amorphous HfO2 on amorphous InGa3Zn2O8, O vacancy (charge 0; 1.1 Å into the amorphous HfO2 from the interface; nearest its centre are Hf at 1.9 Å, Hf at 2.1 Å and Hf at 2.2 Å) in a stack
functional: PBEsol on HSE06 geometries
remark: atoms' shifts narrowly missed their lab check; one small model of the interface
defect-induced initial-state Hf 4f core-level shift for one atom 1.9 Å from the defect center: 0.26 eV
defect-induced initial-state Hf 4f core-level shift for one atom 2.1 Å from the defect center: -0.03 eV
defect-induced initial-state Hf 4f core-level shift for one atom 2.2 Å from the defect center: 0.16 eV
defect-induced initial-state O 1s core-level shift for one atom 2.4 Å from the defect center: 0.41 eV
defect-induced initial-state O 1s core-level shift for one atom 2.5 Å from the defect center: 0.37 eV
defect-induced O 1s XPS binding energy shift in the initial-state approximation, averaged over 2 atoms located 2.8 Å from the center of the defect: 0.26 eV

all-amorphous HfO₂-on-In₃GaZn₂O₈ stack, O vacancy with added 2 H (charge +4; 0.3 Å into the amorphous In3GaZn2O8 from the interface; nearest its centre are O at 1.1 Å, Zn at 1.3 Å and H at 2.4 Å) in a stack
functional: PBEsol on HSE06 geometries
remark: atoms' shifts narrowly missed their lab check; one small model of the interface; includes a wider rearrangement of the stack; the passivant doesn't stay bonded at the defect
defect-induced initial-state Hf 4f core-level shift for one atom 5.1 Å from the defect center: 0.74 eV

monoclinic HfO2(010) between Mo(110) electrodes with 5.6 more O per nm², Al on Hf's site (3.3 Å into the monoclinic HfO2(010) from the electrode's outer plane; nearest its centre are Al at 0.0 Å, O at 1.8 Å and O at 1.8 Å) in a stack
functional: PBEsol on r²SCAN geometries
remark: atoms' shifts narrowly missed their lab check; one small model of the interface; atoms move off their sites
defect-induced initial-state Hf 4f core-level shift for one atom 3.0 Å from the defect center: -0.09 eV
defect-induced initial-state Hf 4f core-level shift for one atom 3.1 Å from the defect center: -0.12 eV
defect-induced initial-state Hf 4f core-level shift for one atom 3.2 Å from the defect center: 0.04 eV
defect-induced initial-state O 1s core-level shift for one atom 3.5 Å from the defect center: 0.02 eV
defect-induced initial-state Mo 3d core-level shift for one atom 3.5 Å from the defect center: 0.04 eV
defect-induced initial-state Hf 4f binding-energy shift for one atom 3.6 Å from the defect center (3rd highest value among 3 site types at that distance): 0.00 eV

amorphous HfO2 on amorphous SiO2, interstitial O (charge +2; 1.8 Å into the amorphous HfO2 from the interface; nearest its centre are O at 0.0 Å, Hf at 2.1 Å and Hf at 2.2 Å) in a stack
functional: PBEsol on HSE06 geometries
remark: atoms' shifts narrowly missed their lab check; one small model of the interface; includes a wider rearrangement of the stack; atoms move off their sites
defect-induced initial-state Hf 4f core-level shift for one atom 2.1 Å from the defect center: 0.69 eV
defect-induced initial-state Hf 4f core-level shift for one atom 2.2 Å from the defect center: 0.55 eV
defect-induced initial-state Hf 4f core-level shift for one atom 2.3 Å from the defect center: 0.56 eV
defect-induced initial-state Hf 4f core-level shift for one atom 2.4 Å from the defect center: 0.58 eV
defect-induced initial-state O 1s core-level shift for one atom 2.5 Å from the defect center: 0.67 eV
defect-induced initial-state O 1s core-level shift for one atom 2.7 Å from the defect center: 0.51 eV